{"formula": "a-In-Ga-O (cation ratio In:Ga = 2:1)", "case": "O atom (neighbours Ga at 1.86 Å (which has 3 O), In at 2.10 Å (5 O), In at 2.16 Å (5 O); 3.18 Å from the defect) at an O vacancy holding one H (charge 0; as H on metal; the missing O was bonded to 2 In and 1 Ga; nearest metals In at 1.9 Å, In at 2.0 Å, Ga at 2.7 Å, In at 3.4 Å and In at 3.6 Å)", "xc": "HSE06 on r²SCAN geometries", "remark": "a learned potential made the glass; it may ionize in a larger cell; this form is never the stable one in HSE06", "integrated s spin density within the atom's PAW sphere [electrons]": 0.005, "atomic p spin population (PAW sphere) [electrons]": 0.063}
{"formula": "hydrolytic Hf–N bond cleavage with H3O⁺ in acidic aqueous solution (oxidised hafnium nitride surface modelled as a Hf(OH)3-NH2 cluster)", "case": "with 3 extra water molecules treated explicitly, 1 mol L⁻¹ etchant, via hydrolysis", "xc": "PBE0-D3(BJ)/SMD//B3LYP-D4", "remark": "this method missed its lab check; includes the metal's uptake of water; the metal may hold too few waters", "ΔGRC relative to isolated reactants (T = 25 °C) [kJ mol⁻¹]": -127.6, "free energy change from the separate reactants to the Hf-N bond-breaking transition state at 25 °C [kJ mol⁻¹]": -80.5, "ΔG of the product complex vs. separated reactants (25 °C) [kJ mol⁻¹]": -127.7}
{"formula": "Be + B system (two neutral atoms in free space)", "case": "energy: CM frame, scattering: classical, potential: repulsive part, state: lowest found", "xc": "scalar-relativistic CCSD(T)", "remark": "not checked against measurements", "diffusion cross section at 100 eV [Å²]": 0.896, "diffusion cross section at 300 eV [Å²]": 0.366, "diffusion cross section at 1000 eV [Å²]": 0.115, "diffusion cross section at 3000 eV [Å²]": 0.0300}
{"formula": "bare (001) surface of C54-TiSi2", "case": "Si atom (in Cl2HSi; bonded to H and 2 Cl, and to Si of the surface) of reacted SiHCl3 (split into Cl2HSi (on Si and Ti) and Cl (on Ti)), at a coverage of 0.64/nm²", "xc": "r²SCAN+rVV10", "remark": "the thin slab distorts; the surface is metastable, as it has a lower form; other products may be lower", "Si–H bond length [Å]": 1.48, "Si–Cl bond length [Å]": 2.16, "Si–Si bond length to the surface [Å]": 2.33, "height above the topmost non-hydrogen atom of the adsorbate-free surface [Å]": 2.3}